Calculated properties

Formula, Space group, Method, Remark, Result
Ga₂IrVZr₄, I4/mmm, r2SCAN meta-GGA, -, crystal density 8.485 g/cm3; mean nearest-neighbour distance 2.845 angstrom; lattice parameter a 4.726 angstrom; c lattice constant 13.10 angstrom; Zr–neighbour distance averaged over the 14 closest atoms 3.066 angstrom; V–neighbour distance averaged over the 14 closest atoms 3.033 angstrom
GeSi₂Ta₃V₃, P6̄, r2SCAN meta-GGA, -, crystal density 10.22 g/cm3; mean nearest-neighbour distance 2.516 angstrom; lattice parameter a 6.726 angstrom; c lattice constant 3.419 angstrom; Ge–neighbour distance averaged over the 6 closest atoms 2.637 angstrom; Si–neighbour distance averaged over the 6 closest atoms 2.498 angstrom
CdMnPdTi, Pmmm, DFT (PBEsol), doubtful, crystal density 8.816 g/cm3; mean nearest-neighbour distance 2.686 angstrom; Mn–neighbour distance averaged over the 12 closest atoms 2.790 angstrom; Pd–neighbour distance averaged over the 12 closest atoms 2.790 angstrom
BeCd₂Hg₂S₅, P1, HSE06 hybrid DFT, -, crystal density 5.771 g/cm3; mean nearest-neighbour distance 2.335 angstrom; lattice parameter a 5.704 angstrom; b 6.942 angstrom; c lattice constant 6.948 angstrom; Cd–neighbour distance averaged over the 4 closest atoms 2.547 angstrom
Ir2Sn, Pnma, r2SCAN meta-GGA, -, crystal density 17.36 g/cm3; mean nearest-neighbour distance 2.686 angstrom; lattice parameter a 5.683 angstrom; b 4.109 angstrom; c lattice constant 8.243 angstrom; Ir–neighbour distance averaged over the 13 closest atoms 2.898 angstrom
Al₉Ni₄Pt₂, R3, r2SCAN meta-GGA, -, crystal density 6.675 g/cm3; mean nearest-neighbour distance 2.443 angstrom; lattice parameter a 7.080 angstrom; c lattice constant 14.92 angstrom; Ni–neighbour distance averaged over the 11 closest atoms 2.578 angstrom; Pt–neighbour distance averaged over the 11 closest atoms 2.619 angstrom
H₆KLiNaRh, F4̄3m, DFT (PBEsol), -, crystal density 2.815 g/cm3; mean nearest-neighbour distance 1.907 angstrom; lattice parameter a 7.488 angstrom; Na–neighbour distance averaged over the 12 closest atoms 2.655 angstrom; K–neighbour distance averaged over the 12 closest atoms 2.655 angstrom
CdMgN₄Ti₂, Pc, HSE06 hybrid DFT, -, crystal density 4.580 g/cm3; mean nearest-neighbour distance 1.975 angstrom; lattice parameter a 5.325 angstrom; b 5.786 angstrom; c lattice constant 8.618 angstrom; cell angle beta (conventional cell) 128.0 degrees